Simulation summary

Task: estimate the r²SCAN on HSE06 geometries result for lithium on the gallium site complexed with silicon on the gallium site in wurtzite gallium nitride (charge +1, spin 1, about C1 symmetry, nucleus: Ga with 4 N at 1.92 to 1.95 Å, 1.95 Å from the atom with the most spin) (remark: the isotropic part lacks core polarization; in a test radical the isotropic part was over 25% off the all-electron value).
Answer: ⁶⁹Ga isotropic hyperfine coupling -51.8 MHz and ⁶⁹Ga anisotropic hyperfine parameter b (A∥ = a + 2b) 0.99 MHz

Task: estimate the DD-PBE0 on HSE06 geometries result for zinc on the gallium site complexed with an arsenic monovacancy in zinc-blende gallium arsenide (charge -1, spin 1/2, about Cs symmetry, nucleus: Ga with 4 As at 2.45 to 2.46 Å, 4.15 Å from the atom with the most spin) (remark: this charge is never the stable one; the isotropic part lacks core polarization).
Answer: ⁶⁹Ga isotropic hyperfine coupling 127 MHz and ⁶⁹Ga anisotropic hyperfine parameter b (A∥ = a + 2b) 5.26 MHz

Task: estimate the DFT-HSE06 result for Au on Ga's site in beta-Ga2O3 (C2/m) (charge +1, spin 1/2, on the Ga site with 6 O at a mean 2.00 Å, about C1 symmetry, nucleus: Ga with 4 O at 1.83 to 1.85 Å, 3.42 Å from the atom with the most spin) (remark: the isotropic part lacks core polarization).
Answer: ⁶⁹Ga isotropic hyperfine coupling -21.6 MHz and ⁶⁹Ga anisotropic hyperfine parameter b (A∥ = a + 2b) 2.74 MHz

Q: What does PBEsol on HSE06 geometries give for cadmium on the gallium site complexed with oxygen on the phosphorus site in cubic gallium phosphide (charge -1, spin 1/2, about C3v symmetry, nucleus: Ga with 4 P at 2.36 to 2.38 Å, 4.0 Å from the atom with the most spin, mean of 6 alike) (remark: this charge is never the stable one; probably depends on the cell's size; the isotropic part lacks core polarization)?
A: The ⁶⁹Ga isotropic hyperfine coupling is 115 MHz and the ⁶⁹Ga anisotropic hyperfine parameter b (A∥ = a + 2b) is 2.52 MHz.

Q: What does DFT-HSE06 give for lithium on the zinc site complexed with magnesium on the zinc site in monoclinic IGZO (P2/m) (Ga and Zn ordered in rows, charge +1, spin 1, about Cs symmetry, nucleus: Ga with 5 O at 1.87 to 2.12 Å, 1.92 Å from the atom with the most spin, mean of 2 alike) (remark: the isotropic part lacks core polarization)?
A: The ⁶⁹Ga isotropic hyperfine coupling is -41.2 MHz and the ⁶⁹Ga anisotropic hyperfine parameter b (A∥ = a + 2b) is -0.60 MHz.

Q: What does PBEsol on HSE06 geometries give for gallium on the magnesium site complexed with gallium on the magnesium site in rock-salt magnesium oxide (charge +1, spin 1/2, about C2v symmetry, nucleus: Ga with 6 O at 2.03 to 2.04 Å, part of the defect, 3.07 Å from the atom with the most spin) (remark: this charge is never the stable one; the isotropic part lacks core polarization)?
A: The ⁶⁹Ga isotropic hyperfine coupling is 228 MHz and the ⁶⁹Ga anisotropic hyperfine parameter b (A∥ = a + 2b) is -0.11 MHz.